Computed values

compound & case & method & remark & activation energy of the reverse reaction from the separately adsorbed products [eV] \\
\hline
HCOOH* → COOH* + H* step on the (10$\bar{1}$5) facet of Ru precovered with 2.2 TMM per nm² & 1.35 nm² cell, tmm: trimethylenemethane & r2SCAN+rVV10//rev-vdW-DF2 & the same calculation in rev-vdW-DF2 missed its lab check on clean surfaces' barriers; the layer rearranges into a lower form than its reference; the layer has a lower arrangement that the search missed; the barrier may be too high, as the path starts above the reactants' lowest state; counts from the reactant's rearranged layer; the top may be too high, as its layer is in a higher form than the reactant's; the search may have missed a lower arrangement of the layer & 1.10 \\